Calculated properties

r2SCAN on r2SCAN+rVV10 geometries predicts that reacted Si2Cl6 (split into Cl4Si2 (on La and O) and 2 × Cl (on La)) on clean (0001) surface of hexagonal La2O3 (adsorbed at an areal density of 0.83/nm²) (remark: other products may be lower) has an adsorption-induced vacuum level shift ΔE_vac (relative to the surface without adsorbate) of 1.19 eV.
r2SCAN on r2SCAN+rVV10 geometries gives the adsorbed product of the step O-H* + O-Zr(C5H5)(NMe2)2* → (O)2Zr(C5H5)(NMe2)* + HNMe2 (earlier: ZrCp(NMe2)3 binds at O-H and loses NMe2 as HNMe2) on hydroxylated α-Al2O3(0001) (15.3 bridging OH/nm²) (adsorbed at an areal density of 0.73/nm²) (remark: the product may have lower forms) an adsorption-induced vacuum level shift ΔE_vac (relative to the surface without adsorbate) of 0.46 eV.
r2SCAN on r2SCAN+rVV10 geometries gives intact adsorbed SiCl4 on surface-hydroxylated m-ZrO2(-111) (4.5 OH_br/nm²) (adsorbed at an areal density of 0.75/nm²) (remark: partly dissociated, with a bond stretched by over 18%; a bond of the surface opens) an adsorption-induced vacuum level shift ΔE_vac (relative to the surface without adsorbate) of 1.02 eV.
r2SCAN on r2SCAN+rVV10 geometries gives intact adsorbed MoF6 on (0001) face of beta-Si3N4 bearing 6.0 OH and 6.0 NH species per square nanometre (adsorbed at an areal density of 0.67/nm²) (remark: the surface is metastable, as it has a lower form; a bond of the surface opens) an adsorption-induced vacuum level shift ΔE_vac (relative to the surface without adsorbate) of 0.45 eV.
r2SCAN on r2SCAN+rVV10 geometries gives intact adsorbed Zr(NEtMe)4 on bare Si(100), with buckled dimers (p(2×2)) (coverage 0.42 per nm²) (remark: partly dissociated, with a bond stretched by over 18%) an adsorption-induced vacuum level shift ΔE_vac (relative to the surface without adsorbate) of -1.03 eV.
r2SCAN on r2SCAN+rVV10 geometries gives reacted acetylacetone (enol) (split into C5H7O2 (on C and Si) and H (on C)) on unterminated 4H-SiC(11-20) surface (adsorbed at an areal density of 0.93/nm²) (remark: other products may be lower) an adsorption-induced vacuum level shift ΔE_vac (relative to the surface without adsorbate) of -0.58 eV.
r2SCAN on r2SCAN+rVV10 geometries gives intact adsorbed SiMe2(NMe2)2 on ZnO(10-10) (wurtzite), fluorinated, 11.9 F per square nanometre (adsorbed at an areal density of 0.75/nm²) (remark: the surface is metastable, as it has a lower form; a bond of the surface opens) an adsorption-induced vacuum level shift ΔE_vac (relative to the surface without adsorbate) of -1.72 eV.
r2SCAN on r2SCAN+rVV10 geometries gives reacted NF3 (split into NO (with O from the slab, with no bond to the surface) and 3 × F (on Ga)) on pristine β-Ga2O3(010) (adsorbed at an areal density of 0.73/nm²) (remark: the surface is metastable, as it has a lower form; other products may be lower) an adsorption-induced vacuum level shift ΔE_vac (relative to the surface without adsorbate) of -0.43 eV.